First-principles data

According to PET-OMat-S (machine-learned potential), Mg$_{3}$Lu$_{4}$Al (P4/mmm) (biaxial ε$_{∥}$ = +1.2%, (001) plane) has an atomic volume of 25.0 A^3/atom.